We ran rev-vdW-DF2 on Si5C in P-6m2 and found that its N(E) within ~0.4 eV of EF is 0.135 states/eV per atom.
When a neutral Al monovacancy (V(Al)) in B2 IrAl in Pm-3m (32-atom host supercell) is calculated with AM05 (remark: doubtful), the N(E) within ~0.4 eV of EF is 0.134 states/eV per atom.
When a Ni substitutional on Si (Ni(Si)) (site 4 of 4) in ZrTiSi4 in Amm2 (substituted fraction x = 1/20) is calculated with PBEsol, the N(E) within ~0.4 eV of EF is 0.289 states/eV per atom.
We ran PBEsol on a Hg substitutional on Al (Hg(Al)) in lithium aluminide in R-3m (+2% biaxial strain in the (111) plane, 1/16 doping) and found that its N(E) within ~0.4 eV of EF is 0.152 states/eV per atom.
When In substituting for Sn in alpha-SnO in P4/nmm (1 in 16) is calculated with rVV10, the N(E) within ~0.4 eV of EF is 0.099 states/eV per atom.
When F substituting for O (site 4 of 4) in SrLiFeO3 in P2/m (16.7% F) is calculated with PBEsol, the N(E) within ~0.4 eV of EF is 0.355 states/eV per atom, the total spin magnetic moment of the cell is 5 Bohr magnetons and the largest on-site spin moment is 2.249 Bohr magnetons.
When Y3BiSe4 in Pm-3m is calculated with LDA, the N(E) within ~0.4 eV of EF is 0.515 states/eV per atom.
When NbMoS2Se2 in P-6m2 is calculated with vdW-DF-cx, the N(E) within ~0.4 eV of EF is 0.496 states/eV per atom.
We ran optB88-vdW on a P substitutional on S (P(S)) (next to 3 Ta) in TaWS4 in P-6m2 (substituted fraction x = 1/16) and found that its N(E) within ~0.4 eV of EF is 0.352 states/eV per atom.
When a neutral Ag interstitial in Ag3Al4 in I4/mmm (35-atom cell) is calculated with PBEsol (remark: doubtful), the N(E) within ~0.4 eV of EF is 0.288 states/eV per atom.
We ran revTPSS on a neutral Fe vacancy in BaFe2Al9 in P6/mmm (24-atom cell) and found that its N(E) within ~0.4 eV of EF is 0.434 states/eV per atom.
When In substituting for Ti in TiMoS4 in P-6m2 (1 in 4) is calculated with PBE+D3(BJ), the N(E) within ~0.4 eV of EF is 0.260 states/eV per atom.